crystal, symmetry, case, method, remark, result
cubic perovskite strontium titanate, -, Ir-on-Sr substitution (Ir_Sr), G0W0 from r2SCAN + r2SCAN relaxation energies, "spin-orbit coupling matters here, and is left out; less sure for a partly filled d or f shell; an unsure finite-size correction; the host's gap is unsure; not converged with the cell's size; not checked against measurements", transition level above valence band (+5/+3) 0.50 eV
gallium adatom on a free-standing trigonal-prismatic (2H) WSe2 monolayer, -, -, r2SCAN+rVV10 with spin–orbit coupling, such values missed their lab check, transition level above valence band (+1/0) 0.99 eV; transition level below conduction band (+1/0) 0.42 eV; transition level relative to the vacuum level (+1/0) -4.10 eV; transition level above valence band (0/-1) 1.73 eV; transition level below conduction band (0/-1) -0.32 eV; transition level relative to the vacuum level (0/-1) -3.36 eV
ordered AlSb0.75As0.25, P-43m, "Sn-on-Sb substitution (Sn_Sb), alloy with ordered site occupancies", DD-RSH-CAM, "spin-orbit coupling matters here, and is left out; not converged with the cell's size; this method missed its lab check", transition level above valence band (0/-1) 0.42 eV; transition level below conduction band (0/-1) 1.05 eV
orthorhombic lead zirconate, -, Fe-on-Zr substitution (Fe_Zr), r2SCAN with HSE06 band edges, less sure for a partly filled d or f shell; a charge may not be stable; the host's gap is unsure; this method missed its lab check, transition level above valence band (-3/-4) 3.70 eV; transition level below conduction band (-3/-4) 0.16 eV
H-free amorphous silicon oxycarbide (9% C) with one extra Ag atom, -, averaged over cells with only the lowest-energy site of each counted, HSE06 on r2SCAN geometries, not checked against measurements; the glass is a bond-switching model, transition level above valence band (+1/-1) 3.76 eV
baddeleyite-type hafnium oxide, -, "H–Sc complex (H_i–Sc_Hf), most stable configuration of each charge state", r2SCAN, the pair may not be bound; not checked against measurements, transition level above valence band (0/-2) 3.56 eV; pressure coefficient of the transition level's height above the valence band (0/-2) 20 meV/GPa; pressure coefficient of the transition level's depth below the conduction band (0/-2) -14 meV/GPa
ordered Mg0.125Zn0.875Se, F-43m, "Cl-on-Se substitution (Cl_Se), ordered alloy, 16e site, 3 Zn + 1 Mg neighbours at a mean 2.47 Å", DD-RSH-CAM + a hydrogenic model with r2SCAN's band mass, this method missed its lab check, transition level above valence band (+1/0) 3.18 eV; transition level below conduction band (+1/0) 0.02 eV
HfZrO4, Pc, "Al on Zr's site next to interstitial H, net spin 1 μB at charge -1 and 0 μB at charge -2, in a metastable form at charge -1", HSE06, one charge is never the lowest (negative U), transition level above valence band (-1/-2) 2.48 eV; transition level below conduction band (-1/-2) 3.14 eV
zincblende aluminum phosphide, F-43m, Ba-on-Al substitution (Ba_Al), G0W0 from r2SCAN + r2SCAN relaxation energies, not converged with the cell's size; not checked against measurements, transition level above valence band (+1/0) 0.92 eV; transition level above valence band (0/-1) 1.49 eV
an extra Co atom in amorphous Ta3N5, -, mean over cells' lowest sites, r2SCAN+rVV10 on r2SCAN geometries, not checked against measurements; a learned potential made the glass, transition level above valence band (+3/+2) 0.59 eV; transition level above valence band (+2/+1) 1.20 eV
sapphire (alumina), -, "H–C complex (H_i–C_Al), most stable configuration of each charge state", HSE06, depends on the cell's size; not checked against measurements, transition level above valence band (+2/0) 3.42 eV; pressure coefficient of the transition level's height above the valence band (+2/0) -17 meV/GPa; pressure coefficient of the transition level's depth below the conduction band (+2/0) 69 meV/GPa
ordered ZnSe0.25S0.75, P-43m, "H-on-Se substitution (H_Se), alloy with ordered site occupancies", HSE06, the host's gap may be too narrow; this method missed its lab check, transition level above valence band (+1/-1) 2.33 eV; transition level below conduction band (+1/-1) 0.71 eV
cubic Sc2O3, Ia-3, "N on O's site next to interstitial H, in its lowest form at each charge", r2SCAN, the pair may not be bound; not checked against measurements, transition level above valence band (+3/0) 0.57 eV; pressure coefficient of the transition level's height above the valence band (+3/0) -14 meV/GPa; pressure coefficient of the transition level's depth below the conduction band (+3/0) 22 meV/GPa
silicon, -, "Sb–C complex (Sb_Si–C_Si), net magnetization 0 μB (q = +1), 1 μB (q = 0)", HISS, the pair isn't bound at some charges; this method missed its lab check, transition level above valence band (+1/0) 1.22 eV; transition level below conduction band (+1/0) 0.20 eV
Al7BN8, Cm, "Pt-on-B substitution (Pt_B), alloy with ordered site occupancies", G0W0 from r2SCAN + r2SCAN relaxation energies, "spin-orbit coupling matters here, and is left out; less sure for a partly filled d or f shell; a charge may not be stable; an unsure finite-size correction; the host's gap may be too narrow; not converged with the cell's size; not checked against measurements", transition level above valence band (+3/+2) 0.00 eV
added Rh atom in a-Na2Si2O5, -, averaged over cells with only the lowest-energy site of each counted, r2SCAN, not checked against measurements; a learned potential made the glass, transition level above valence band (+2/+1) 1.76 eV; transition level above valence band (+1/-1) 2.90 eV